Calculated properties

At the rev-vdW-DF2 level, atomic B adsorbed on Si-terminated C54-TiSi2(111) (remark: the surface itself rearranges) shows a shortest bond from adsorbate B to surface Si of 1.95 Å and a shortest bond from adsorbate B to surface Ti of 2.27 Å.